Calculated properties

Crystal; Symmetry; System; Method; Remark; Result
chd* → cyclo[CH2CHCHCHCHCH]* + H* over molybdenum (110) precovered with 10.7 CO adsorbates per nm²; -; 1.12 nm² cell, chd: 1,3-cyclohexadiene; RPBE//rev-vdW-DF2; it binds differently on the clean surface; coverage-induced shift of the transition-state energy from its clean-surface value, both relative to the gas phase 4.27 eV
monoclinic HfO2; P21/c; Lu on Hf's site next to a vacancy of O, on the O site with 3 Hf neighbours at a mean 2.08 Å, net spin 0 μB at charge +1 and 1 μB at charge 0, in a metastable form at charge 0; r²SCAN; -; "generalized coordinate change ΔQ, charge states +1/0 3.64 amu^½ Å; peak atomic displacement for the +1/0 charge-state pair 0.26 angstrom"
β-Si3N4(0001) terminated with 6.0 NH2 and 6.0 NH groups per nm²; -; reaction N-H* + RuCp2 → N-Ru(C5H5)* + CpH (first ligand exchange), periodic surface cell, 1.50 nm²; HSE06-D3(BJ)//r2SCAN+rVV10; "r2SCAN+rVV10 missed its lab check on barriers; the path ends above the lowest product, and the step's own rise may be far lower"; overall barrier height, largest energy difference between any state and a later, higher one, counting desorption 3.34 eV
elementary step CHC* → C2* + H* on the Al/Cu-terminated η2-CuAl(001) surface, with cell axes ordered b < c < a; -; -; optB88-vdW//rev-vdW-DF2; the same calculation in rev-vdW-DF2 missed its lab check; E_TS − E_IS, with the adsorbed reactant as initial state 0.91 eV
bare TiN(100) surface; -; one impact of a neutral 35 eV Ar atom, polar angle 0°, aim offset 0.1 Å from the middle of the largest open gap between the top atoms, incoming line 1.40 Å from N (top) and 1.58 Å from N (top), 0 K substrate, at the moment the projectile feels the largest force; PBEsol on r2SCAN geometries; "not checked against measurements; one trajectory, not a mean"; potential energy V (zero for the slab at rest with the projectile far away) 15.52 eV
rhombohedral dibismuth tritelluride; R-3m; phosphorus dopant on a bismuth site, Δμ_i = 0 for all elements, relative to the elemental phases; rev-vdW-DF2 with HSE06 band edges; not checked against measurements; "formation energy with the Fermi level at midgap 1.15 eV; q minimizing the formation energy E_f(q) at E_F = E_g/2 above the VBM 0.00 e"
an O vacancy near the interface of amorphous Al2O3 on ZnO(11-20); -; 5.3 Å into the amorphous Al2O3 from interface 1, at a site bonded to 3 Al; HISS; "one site in one model; shallow levels aren't counted; includes a wider rearrangement of the stack; a lower structure may be missing"; defect charge q stable over the whole ZnO bandgap 2 e
SiO2/Si(111) stack; -; "O atom (bonded to 2 Si at 1.63 to 1.64 Å with an angle of 150°; 0.0 Å from the defect's centre; 4.2 Å into the amorphous SiO2 from the interface) at an O dangling bond (backed by one Si) (charge 0; spin moment 1 μB; 4.2 Å into the amorphous SiO2 from the interface) in a stack"; HSE06 ΔSCF; "atoms' shifts narrowly missed their lab check; one small model of the interface; the mean of any spin-split line; atoms move off their sites; the defect has rebonded away from its first site"; ΔE_B(O 1s) referenced to the average line position inside the a-SiO2 layer without the defect -0.11 eV
interstitial O in amorphous InGaZnO4 (cooling rate of 270 × 10¹² K/s); -; at a site where it rests at charge 0 as a peroxide ion, with O bonded to Zn at 2.01 Å, Zn at 2.05 Å, In at 2.34 Å, and O bonded to Zn at 2.06 Å, Ga at 2.14 Å; HSE06; "a learned potential made the glass; not checked against measurements, and a related check on crystals missed; a single hole may be bound too weakly; one site in one model; includes a lasting rearrangement of the glass; a lower form of another sort isn't counted"; "transition level ε(0/−1) measured down from the CBM 0.52 eV; transition level ε(0/−1) measured from the VBM 1.87 eV"
dimer-reconstructed Ge(100)-(2×1) surface with each dimer atom capped by one H; -; "etch step (*Ge)GeBr3 + Br(g) → *Ge• + GeBr4(g) (Br• breaking the last Ge-Ge back bond; once the site has reacted with 2 HBr), 1.28 nm^2 surface supercell"; r2SCAN+rVV10; "this method missed its lab check on barriers; a barrierless path may exist; a structure isn't fully relaxed; its electronic state is in doubt; semilocal DFT tends to lower or remove radicals' barriers"; maximum energy climb along the path through desorption, from any state to a later one 0.46 eV
SiO2 on biaxially strained Si0.5Ge0.5(001) (in-plane lattice constant of Si); -; Si dangling bond (backed by two Si and one Ge, a centre of the Pb family) near the interface, 0.9 Å into the Si0.5Ge0.5 from interface 1, total charge 0, reaction: Si-H + H′2 → Si-H′ + HH′; r2SCAN + harmonic transition-state theory; "one path at one site in one model; only H's modes are counted; no tunnelling; the same calculation in HSE06 missed its lab check"; "forward-rate isotope ratio, H over D, at T = 125 °C 2.5; forward-rate isotope ratio, H over D, at T = 400 °C 2.2"
the aqueous cleavage of the Si-Br bond of Si(SiH3)3-Br (a cluster model of silicon after a halogen's etch) by HF2⁻; -; 2 further explicit waters, etchant at 1 mol/L, associative path; ωB97M-V/SMD//B3LYP-D4; "this method missed its lab check; the change with temperature is unreliable; rough, as its top isn't a saddle"; "maximum Gibbs energy rise from the reactants or any minimum to a later transition state at 80 °C 38.0 kJ/mol; log10(k_Eyring/s⁻¹) per bond at 80 °C with 1 mol/L etchant 7.3"
gallium mononitride (GaN); -; complex of a boron dopant on a gallium site and a nitrogen self-interstitial, charge +3, Cs symmetry, local vibrational mode: the 12th highest of 13, in a phonon gap; r²SCAN; -; fraction of the mode's kinetic energy on a nearby Ga atom 0.06
gaseous GeCl3(OSiH3); -; name: trichloro(siloxy)germane; G0W0@ωB97X-D3(BJ)//ωB97X-D3(BJ); -; "IE of occupied level 7, numbered from the top with degenerate levels merged 15.5 eV; IE of occupied level 8, numbered from the top with degenerate levels merged 17.8 eV; IE of occupied level 9, numbered from the top with degenerate levels merged 19.6 eV"
CuAl2; I4/mcm; Mn-C pair (Mn on Cu's site and interstitial C), θ phase structure, 96-site supercell, 3.99 Å apart, sharing 1 host neighbour, C beside 4 Al; r²SCAN; -; closest C-Al contact 1.94 angstrom
In on Hf's site near the interface of amorphous HfO2 on amorphous InGa3Zn2O8; -; 1.5 Å into the amorphous HfO2 from interface 1, at a site bonded to 5 O; HSE06; "one site in one model; the glass itself may hold the carrier; this method missed its lab check"; "vertical transition level relative to the a-InGa3Zn2O8 valence band maximum, q = 0 → -1 2.08 eV; Franck-Condon shift in the final state of the 0 → -1 charge transition 1.35 eV; offset ΔQ of the potential energy minima in the configuration coordinate diagram, 0/-1 4.9 amu^½ Å"
β-PbF2(111); -; reaction Pb* + NH3(g) → Pb(NH3)* at a top Pb atom (originally bonded to 7 F), 1.35 nm² cell; HSE06-D3(BJ)//r2SCAN+rVV10; not checked against measurements; ligand-uptake reaction energy -0.58 eV
GeH(OH)3 + H2O → Ge(OH)4 + H2 (gas-phase protonolysis); -; -; r2SCAN-D4//ωB97X-D3(BJ); -; molar reaction enthalpy Δ_rH at T = 298 K -43.1 kJ/mol
Al in place of Mo at the CSL interface of tetragonal MoSi2(110) with body-centered cubic Ta(110); -; 1 solute per 1.06 nm², 3:7 surface unit cell match, twist angle 24.7°, Ta strain 1.4% and -3.1%; PBEsol; "the same calculation in r2SCAN missed its lab check; an idealized interface, with no sites tried inside the Ta; the conductor would break within itself first"; free-surface minus interface segregation energy per solute atom (Rice-Wang, negative = embrittling), with the solute on the Ta fracture surface -0.30 eV
the second intermediate in the aqueous cleavage of the Si-O bond of SiF3-OSi(OH)3 (a cluster model of SiO2) by H3PO4; -; "6 further explicit waters, etchant at 1 mol/L, associative path; at this point: adduct"; ωB97M-V/SMD//B3LYP-D4; -; "Si(central)–O(leaving) Wiberg index 0.60; net atomic charge of the silicon centre from intrinsic atomic orbitals 1.94 e; q_IAO(leaving O) -1.02 e"
SiHCl2/Mo3Si(110) (Si termination, N(CH3)2 precoverage 3.7 nm⁻²); -; cell cross-section 1.35 nm^2; rev-vdW-DF2; "this method missed its lab check on clean surfaces; the search may have missed a lower arrangement of the layer"; "formation energy referenced to gas-phase HCl, SiH4 and H2 -2.54 eV; coverage-induced change in adsorption energy from the clean surface (positive if weaker) 0.32 eV"
metal-ferroelectric-metal stack of (111)-oriented Pca2_1 Hf0.5Zr0.5O2 and Rh(111) electrodes at zero bias; -; 6 cation planes thick, ordered alloy, fcc Rh strained to fit the film, abrupt single-domain model, polarization counted from cubic fluorite, with 1/2 F added for each outermost cation at its top interface, polarized toward the top interface; PBEsol with a finer k-mesh on r2SCAN+rVV10 geometries; "the same calculation in HSE06 missed its lab check; rough, as the potential in the film isn't linear; the film became distorted at an interface"; "φ_Bn at the interface where P points from the electrode into the film 1.97 eV; electron barrier height for polarization directed toward the interface 2.21 eV; hole Schottky barrier height with polarization pointing away from the interface 2.13 eV; p-type Schottky barrier with polarisation pointing towards the interface 1.89 eV"
amorphous In-Zn oxide (In:Zn = 2:1); -; "In atom (bonded to 5 O and 1 H; to 6 O without the defect; 2.26 Å from the defect) at an O vacancy holding two H (charge 0; as two H on metals; the missing O was bonded to 4 In; nearest metals In at 2.1 Å, In at 2.3 Å, In at 2.4 Å, In at 2.8 Å and Zn at 3.7 Å)"; r²SCAN; "such values missed their lab check, which had only other elements; a learned potential made the glass"; "quadrupole coupling constant C_Q of ¹¹⁵In -150 MHz; asymmetry parameter η of the electric field gradient tensor 0.42"
single Ru adatom on Cu(111) with Cr in a quarter of its top layer; -; -; transition-state theory on RPBE with PBEsol's prefactor; "not checked against measurements; the program warned about an electronic state; functionals disagree on its spin; the added element's arrangement is assumed; the prefactor is assumed, and may be tenfold off"; "Γ_ex per path for adatom exchange with a surface atom at 25 °C 5.3e-07 s⁻¹; Γ_ex per path for adatom exchange with a surface atom at 100 °C 0.0028 s⁻¹; Γ_ex per path for adatom exchange with a surface atom at 250 °C 48 s⁻¹; Γ_ex per path for adatom exchange with a surface atom at 400 °C 11000 s⁻¹"
gas-phase protolysis NiH(tmeda)Cl + H2 → NiH2(tmeda) + HCl; -; tmeda: tetramethylethylenediamine; PBE0-D3(BJ)//ωB97X-D3(BJ); "the same calculation in ωB97M-V missed its lab check on activation energies; the saddle lies below the separated products; a ground state's spin is unsure"; activation enthalpy at 298 K relative to the separated reactants on the singlet surface 80.0 kJ/mol
tungsten silicide (WSi2); I4/mmm; iridium dopant on a tungsten site; RPBE on r2SCAN geometries; "not checked against measurements; may not be converged with the cell's size"; solution energy of Ir relative to bulk Ir and bulk W 1.12 eV
unsupported orthorhombic TiO2(001) film (α-PbO2 type, Pbcn, 6 cation layers); -; Miller indices referred to a 4.5 × 5.5 × 4.9 Å cell, 2×1 surface cell, 5 H2O adsorbed per 50 Å² cell on each surface; r2SCAN+rVV10; not checked against measurements; "layer-resolved ECoN averaged over both slab faces, cation layer 1 from the surface 5.5; layer-resolved ECoN averaged over both slab faces, cation layer 2 from the surface 5.6; layer-resolved ECoN averaged over both slab faces, cation layer 3 from the surface 5.6"
the reactant complex of the gas-phase abstraction Ti(CH3)2Cp2 + CH3 → Ti(CH2)(CH3)Cp2 + CH4; -; doublet; ωB97X-D3(BJ); -; "r(C–H) of the scissile bond 1.10 angstrom; Mayer bond order of the C–H bond broken in the reaction 0.94; separation of the carbon and hydrogen atoms between which the reaction forms a bond 3.40 angstrom; bond order (Mayer) of the C–H bond formed on going from reactants to products 0.00"
orthorhombic (Pca2_1) ZrO2(001) ferroelectric capacitor with W(110) electrodes at zero bias; -; 8 cation planes thick, bcc W strained to fit the film, abrupt single-domain model, polarization counted from cubic fluorite, with 1 O removed for each outermost cation at its top interface, polarized toward the top interface, planes counted from the interface that the polarization points away from; r2SCAN+rVV10; not checked against measurements; "plane-resolved DOS at E = E_F in cation plane no. 1 0.11 per eV per cation; plane-resolved DOS at E = E_F in cation plane no. 2 0.0076 per eV per cation; plane-resolved DOS at E = E_F in cation plane no. 3 0.00051 per eV per cation; plane-resolved DOS at E = E_F in cation plane no. 4 9.9e-05 per eV per cation; plane-resolved DOS at E = E_F in cation plane no. 5 0.00059 per eV per cation; plane-resolved DOS at E = E_F in cation plane no. 6 0.0077 per eV per cation"
amorphous In-Ga-Zn oxide (In:Ga:Zn = 2:1:3); -; "In atom (bonded to 6 O; 3.93 Å from the defect) at interstitial H (charge -1; as H on metal; nearest metals Zn at 1.7 Å, In at 1.9 Å, Zn at 2.9 Å, Zn at 3.4 Å and Ga at 3.5 Å)"; r²SCAN; "not checked against measurements; a learned potential made the glass; usually not the lowest form at this charge; includes a lasting rearrangement of the glass; without the cell's charged background, about 0.2 eV higher per unit of positive charge; with the core hole its sign may differ"; "initial-state In 1s core-level binding energy shift relative to the In average in the defect-free film -0.39 eV; initial-state In 1s core-level binding energy shift relative to the same atom in the defect-free structure -0.16 eV"
Ga1 Ni1; Pm-3m; decohesion between adjacent (110) planes, interlayer spacing 2.03 Å at the cut, mixed Ni/Ga termination on both faces; r²SCAN; -; "areal density of broken bonds 68.3 per nm²; elastic stiffness C′_33 (x′_3 along the plane normal) 282 GPa"
ferroelectric LiTaO3; R3c; interstitial Ag, in the growth that favours it most, with chemical potentials relative to the elements of 0 eV for Ag; r2SCAN with HSE06 band edges; "a lower state may be missing; not checked against measurements"; defect formation energy of the 0 charge state for E_F at the valence band edge 4.45 eV